First-principles data

Crystal, Space group, Case, expt., Functional, Remark, Result
CoZnPt2O4, P2/m, -, -, MACE-MPA-0 (machine-learned potential), -, volume 11.2 Å³/atom
alpha-Ti, P63/mmc, +5.4% shear strain between [0001] and [1-100], -, revPBE, "doubtful: differences from other cells or methods may come from unequal k-meshes, smearings or other settings; without LO-TO splitting", highest zone-center phonon frequency 184 cm-1
silver mercury iodide (Ag2HgI4), I-4, -, -, DFT-PBE, -, formation energy -0.42 eV/atom
In6AsSb5, P3m1, -, -, SevenNet-0 (machine-learned potential), -, lowest optical phonon at the zone centre (negative if imaginary) 19.99 cm⁻¹
ordered Cd0.5Zn0.5O, R3m, -, -, PET-MAD-S 1.6 (machine-learned potential), -, lowest optical phonon at the zone centre (negative if imaginary) 63.60 cm⁻¹
niobium ditelluride (NbTe2), -, 2D form, -, r²SCAN+rVV10, -, work function 5.19 eV
Al2GaAs3, I-4m2, -1% isotropic strain within the (001) plane, -, DFT-PBE, -, strain normal to the (001) plane 0.908 %
Sc3SnGe, Pm-3m, -, -, PET-OMat-S (machine-learned potential), -, lowest optical phonon at the zone centre (negative if imaginary) 47.93 cm⁻¹
4H-zinc sulphide, -, input structure: variant 2 in space group P63mc, "ZnS (sphalerite, F-43m): bulk modulus = 77.1 GPa (298 K, adiabatic)", MACE-MPA-0 (machine-learned potential), -, bulk modulus 70 GPa
Mo3TiSe4Te4, Pm, -, -, DFT (LDA), doubtful: it includes the strain energy of another functional's geometry, formation energy -0.49 eV/atom
SnPbSi14, P-42m, -, -, PET-OMat-S (machine-learned potential), -, elastic constant C44 58.07 GPa; Poisson's ratio (Hill average) 0.242; longitudinal speed of sound in a polycrystal 6.440 km/s; transverse speed of sound in a polycrystal 3.757 km/s; elastic Debye temperature 441.0 K
alpha-diniobium carbide, Pnma, +0.8% [010] uniaxial strain, -, DFT-PBEsol, -, "density of states within about 0.4 eV of the Fermi level 0.465 states/eV per atom; energy relative to the unstrained cell 0.946 meV/atom; uniaxial stress, positive in tension 2.831 GPa"
Ni4AuCuSn2, R-3m, -, -, DFT-PBE, doubtful: it includes the strain energy of another functional's geometry, formation energy -0.02 eV/atom
Mg2HfSiO6, Cc, -, -, DFT-PBEsol, -, volume 11.1 Å³/atom
Sn3Se5Te, -, "2D form, constrained to the Mo3Se5Te lattice", -, vdW-DF-cx, doubtful, work function 5.47 eV
HfMoN2, P-6m2, -, -, DFT-PBEsol, -, density of states within about 0.2 eV of the Fermi level 0.269 states/eV per atom; mean Fermi velocity 2.437 10⁵ m/s